Task: estimate the DFT (r2SCAN) result for SiC-capped NiSi(010) in the MnP structure, thin cap generated by melt-quench (layer of 44 atoms per nm², mean of 2 samples, 114 Å² surface cell) (remark: a learned potential made the layer).
Answer: mean Ni-C bond length between added atoms and the substrate 2.03 Å, mean Ni-Si bond length between added atoms and the substrate 2.34 Å, mean Si-C bond length between added atoms and the substrate 1.94 Å and mean Si-Si bond length between added atoms and the substrate 2.56 Å